Calculated properties

Calculations on the (0 1 0) surface of beta-NaFeO2-type LiInSe₂ (slab thickness = 4.2 Å) with GGA-PBEsol yield a valence band maximum below the vacuum level of 6.19 eV.
Calculations on a 2D form of 2H-PbI₂ (number of layers: 1) with DFT-LDA yield a valence band maximum below the vacuum level of 6.42 eV.
Calculations on the (0 1 0) surface of ordered In₀.₂₅Ga₀.₂₅Al₀.₅P (space group Cm, #8) (slab thickness = 3.9 Å) with r2SCAN meta-GGA yield a valence band maximum below the vacuum level of 6.02 eV.
Calculations on the (112̄0) surface of CuInO₂ (space group P3m1, #156) (slab thickness = 3.5 Å) with r2SCAN meta-GGA yield a valence band maximum below the vacuum level of 5.06 eV.
Calculations on a thin (110)-oriented layer of KCl (thickness ≈ 8 Å, Na substituted for the outermost K) with GGA-PBE yield a valence band maximum below the vacuum level of 6.05 eV.
With DFT-LDA, we obtain for the (0001) surface of α-quartz GeO₂ (slab thickness = 5.7 Å) a valence band maximum below the vacuum level of 8.44 eV.
Calculations on the (1 0 0) surface of LiAgF₂ (space group Pmn2₁, #31) (slab thickness = 6.3 Å) with GGA-PBE yield a valence band maximum below the vacuum level of 6.32 eV.
Calculations on the (112̄0) surface of ordered In₀.₄Al₀.₆As (space group R3m, #160) (slab thickness = 4.1 Å) with GGA-PBE yield a valence band maximum below the vacuum level of 5.29 eV.
With vdW-DF-C09, we obtain for the (1 0 0) surface of ordered Ba₀.₅Sr₀.₅HfO₃ (space group I4̄2m, #121) (slab thickness = 8.8 Å) a valence band maximum below the vacuum level of 5.61 eV.
With r2SCAN meta-GGA, we obtain for the (101̄0) surface of 2H-SiC (space group P6₃mc, #186) (film thickness: 13.3 Å, termination: H) a valence band maximum below the vacuum level of 5.14 eV.
With PBE+D3(BJ), we obtain for a sheet of 24H-CdI2 (space group P3m1) (3 layers) a valence band maximum below the vacuum level of 6.24 eV.
With GGA-PBE, we obtain for the (112̄0) surface of Al₂B₃As₅ (space group R3m, #160) (slab thickness = 7.2 Å) a valence band maximum below the vacuum level of 5.07 eV.
Calculations on the (1 0 0) surface of beta-Ga₂O₃ (slab thickness = 17.9 Å) with GGA-PBEsol yield a valence band maximum below the vacuum level of 7.07 eV.
With r2SCAN+D3(BJ), we obtain for a sheet of MoSSe (space group Pnma) (4 layers) a valence band maximum below the vacuum level of 5.31 eV.
Calculations on the (1 1 0) surface of ordered Mg₀.₅Zn₀.₅O (space group P4/mmm, #123) (slab thickness = 6.4 Å) with PBE+D3 yield a valence band maximum below the vacuum level of 4.44 eV.
With DFT-LDA, we obtain for the (010) surface of Ge2SiC3 (space group Cm) (9.6 Å film) a valence band maximum below the vacuum level of 4.72 eV.